Simulation summary

Task: estimate the hybrid DFT (HSE06) result for Al2ZnGeN4 (I-4).
Answer: energy of formation -0.86 eV per atom

Q: What does hybrid DFT (HSE06) give for orthorhombic WV₂Ta₃ (Cmmm)?
A: The energy of formation is -0.02 eV per atom.

Task: estimate the SevenNet-0 (machine-learned potential) result for In2CO (I-42d).
Answer: energy of formation -0.15 eV per atom

Task: estimate the DFT (LDA) result for rhombohedral Cd₂KBO₃BrCl (R3) (remark: doubtful: it includes the strain energy of another functional's geometry).
Answer: energy of formation -1.79 eV per atom

Task: estimate the DFT (LDA) result for BaMg2AgAu (I4mm).
Answer: energy of formation -0.44 eV per atom

Task: estimate the DFT (r2SCAN) result for tetragonal MgCd₄Te₅ (I4̄m2).
Answer: energy of formation -0.66 eV per atom

Q: What does DFT (r2SCAN) give for rhombohedral TaCu₃S₃Te (R3m)?
A: The energy of formation is -0.64 eV per atom.

Task: estimate the DFT (PBEsol) result for FeGa2Te4 (P-42m) (remark: not the ground state).
Answer: energy of formation -0.11 eV per atom

Task: estimate the r²SCAN+rVV10 result for ZrMoSe3Te (P3m1).
Answer: energy of formation -0.84 eV per atom

Q: What does BLYP give for cubic AlCuNiTi (F4̄3m)?
A: The energy of formation is -0.49 eV per atom.

Task: estimate the DFT (LDA) result for tetragonal ZnCdMg₂O₄ (P4̄m2).
Answer: energy of formation -2.03 eV per atom

Q: What does BLYP give for tetragonal In₃Al₃Ni₂Co₄ (I4/mmm) (remark: doubtful: it includes the strain energy of another functional's geometry)?
A: The energy of formation is -0.03 eV per atom.

Q: What does r²SCAN+SOC give for tetragonal Mo₃Ta₂Ti (P4/mmm)?
A: The energy of formation is -0.13 eV per atom.

Task: estimate the PBEsol+D3(BJ) result for trigonal In₂Mg₂Se₅ (P3̄m1) (remark: doubtful: it includes the strain energy of another functional's geometry).
Answer: energy of formation -0.81 eV per atom

Q: What does DFT (r2SCAN) give for monoclinic Bi₄Y₄GdLa₃ (C2/m)?
A: The energy of formation is -0.82 eV per atom.

Q: What does DFT (r2SCAN) give for tetragonal SnIn₂Se (I4̄2d)?
A: The energy of formation is -0.31 eV per atom.